First-principles data

Calculations on rhombohedral LiAlS₂(112̄0) surface (R3m) (11.3 Å film) with GGA-PBEsol yield an average nearest-neighbor distance of 2.228 Å, a separation of the film's two opposite outermost atomic planes of 10.48 Å and a smallest interatomic separation of 2.110 Å.